First-principles data

Calculations on an extra F atom in amorphous Ti42C17N41 (in one cell, at the highest saddle of the easiest endless path, with nearby atoms Ti 1.99, Ti 2.03, Ti 2.50 Å away, without zero-point energy) with r2SCAN (remark: not checked against measurements; a site's energy may be too low, if the glass itself settled; a cell of the glass isn't fully settled; the settled glass's own saddles weren't calculated, which makes the barrier unsure; a most stable site has a host atom moved to another place, and a lower one may have been missed; for H in metallic glasses such barriers are mostly above the measured ones; a learned potential made the glass) yield a diffusion energy barrier of 2.94 eV.
With PBEsol on rescaled r2SCAN geometries, we obtain for an additional S atom in a-Ti42Si8N50 (in one cell, at the highest saddle of the easiest endless path, with nearby atoms Ti 2.15, Ti 2.33, Ti 2.52 Å away, without zero-point energy) (remark: not checked against measurements; a site's energy may be too low, if the glass itself settled; a most stable site has a host atom moved to another place, and a lower one may have been missed; for H in metallic glasses such barriers are mostly above the measured ones; a learned potential made the glass) a diffusion energy barrier of 3.30 eV.
With r2SCAN, we obtain for an extra F atom in amorphous TaC (mean over cells, without zero-point energy) (remark: not checked against measurements; a site's energy may be too low, if the glass itself settled; a most stable site has a host atom moved to another place, and a lower one may have been missed; an unconverged hop may be higher; leaves out a cell with no converged saddle; for H in metallic glasses such barriers are mostly above the measured ones; a learned potential made the glass) a diffusion energy barrier of 3.30 eV.
Calculations on an additional Br atom in a-TaN (mean over cells, without zero-point energy) with RPBE on rescaled r2SCAN geometries (remark: not checked against measurements; a saddle's energy may be too low, if the glass itself settled; a site's energy may be too low, if the glass itself settled; a most stable site has a host atom moved to another place, and a lower one may have been missed; a cell of the glass isn't fully settled; the settled glass's own saddles weren't calculated, which makes the barrier unsure; for H in metallic glasses such barriers are mostly above the measured ones; a learned potential made the glass) yield a diffusion energy barrier of 4.91 eV.
Calculations on an additional Cl atom in a-Ta4N5 (mean over cells, without zero-point energy) with RPBE on rescaled r2SCAN geometries (remark: not checked against measurements; a most stable site has a host atom moved to another place, and a lower one may have been missed; an unconverged hop may be higher; leaves out a cell with no converged saddle; for H in metallic glasses such barriers are mostly above the measured ones; a learned potential made the glass) yield a diffusion energy barrier of 3.72 eV.
Calculations on an extra N atom in amorphous W2C (in one cell, at the highest saddle of the easiest endless path, with nearby atoms W 1.88, W 1.96, W 2.15, W 2.16 Å away, without zero-point energy) with r2SCAN (remark: not checked against measurements; a most stable site has a host atom moved to another place, and a lower one may have been missed; the chain of hops may not join up in DFT; for H in metallic glasses such barriers are mostly above the measured ones; a learned potential made the glass) yield a diffusion energy barrier of 2.28 eV.
Calculations on an additional Ar atom in a-TiSi (in one cell, at the highest saddle of the easiest endless path, with nearby atoms Ti 2.34, Ti 2.40, Ti 2.45, Si 2.68 Å away, without zero-point energy) with r2SCAN (remark: not checked against measurements; a site's energy may be too low, if the glass itself settled; a most stable site has a host atom moved to another place, and a lower one may have been missed; the chain of hops may not join up in DFT; for H in metallic glasses such barriers are mostly above the measured ones; a learned potential made the glass) yield a diffusion energy barrier of 3.12 eV.